At the HSE06 on r2SCAN geometries level, an O atom (bonded to 2 In and 1 Ga; 3.07 Å from the defect) at an O vacancy (charge 0; the missing O was bonded to 2 In and 2 Zn; nearest metals In at 1.8 Å, In at 1.9 Å, Zn at 2.0 Å, Zn at 2.6 Å and Ga at 3.7 Å) in amorphous In-Ga-Zn oxide (In:Ga:Zn = 5:1:6) (remark: such values missed their lab check; a learned potential made the glass) shows a quadrupole coupling C_Q of ¹⁷O of 4.82 MHz.
At the rev-vdW-DF2 level, adsorbed RuCl4 on Ru(0001) with preadsorbed H at 11.8 atoms/nm² (1.02 nm² cell) (remark: this method missed its lab check on clean surfaces; it may split as it lands) shows a change in adsorption energy from the clean surface (positive if weaker) of 2.16 eV.
At the DFT-r2SCAN level, C on Al's site next to Ga on Al's site in alpha-Al2O3 in R-3c (charge +2, C1 symmetry, local vibrational mode: the 2nd highest of 3) shows a share of the mode's kinetic energy (on the defect's C) of 0.75, a share of the mode's kinetic energy (on an O 1.30 Å from the defect's C, the higher in share of 2 such) of 0.12, a share of the mode's kinetic energy (on an O 1.30 Å from the defect's C, the lower in share of 2 such) of 0.10 and an angle of the motion from the c axis (for the defect's C) of 90 degrees.
At the DFT-r2SCAN level, an O atom (bonded to 2 Ga and 1 Zn; 3.06 Å from the defect) at an O vacancy holding one H (charge +1; as H on metal; the missing O was bonded to 2 Ga and 1 Zn; nearest metals Ga at 2.0 Å, Ga at 2.0 Å, Zn at 2.6 Å, Ga at 3.1 Å and Ga at 3.3 Å) in amorphous GaZnO_x (Ga/Zn = 5/1) (remark: such values missed their lab check; a learned potential made the glass) shows a quadrupole coupling C_Q of ¹⁷O of 6.36 MHz and a field-gradient asymmetry η of 0.40.